Calculated properties

crystal; space group; system; functional; remark; total spin magnetic moment of the cell [μ_B]; largest local spin magnetic moment μ_spin [μ_B]
GeN4Si2; Pm, No. 6; selenium substitutional on nitrogen (site 6 of 8), 1 of 16 replaced; PBE; -; 1; 0.243
GaAl2B2N5; R3m; Si substituting for B (site 2 of 2), 25% Si; PBE; doubtful; 0.312; 0.088
aluminum monoxycarbide (Al2CO); P-6m2, No. 187; neutral vacant aluminum site (next to 3 C and 2 O), 32-atom supercell; r2SCAN; -; 1; 0.153
CsCl-type CsI; Pm-3m; neutral I vacancy, 32-atom cell; PBE; -; 0.961; 0.007
alpha-vanadium pentoxide; -; nitrogen substitutional on oxygen (1-fold site), 10% N doping; WC; -; 1; 0.496
AgAl2CuO4; P-6m2, No. 187; neutral vacant silver site, 32-atom supercell; PBE; doubtful; 0.061; 0.036
InO8Si2Ta; I-4m2, No. 119; cadmium substitutional on indium, 1 of 4 replaced; PBE; doubtful: the moment doesn't fit the electron count, so bands are partly filled on this k-mesh; 0.504; 0.036
CdZn5S6; P3m1; neutral Zn vacancy (site 3 of 5), 36-atom cell; PBE; doubtful: the moment doesn't fit the electron count, so bands are partly filled on this k-mesh; 0.684; 0.062
Cl6CsRbZr; F-43m, No. 216; neutral interstitial lithium, 36-atom supercell; PBE; -; 1; 0.195
ordered Sn0.5Si0.5O2; P2, No. 3; neutral vacant tin site (site 1 of 2), 36-atom supercell; PBEsol; -; 1.996; 0.260
LiN2NaO6; R-3, No. 148; cadmium substitutional on lithium, 1 of 4 replaced; r2SCAN; -; 1; 0.060
N2VW; Imm2, No. 44; manganese substitutional on vanadium, 1 of 8 replaced; HSEsol; -; 7.118; 3.785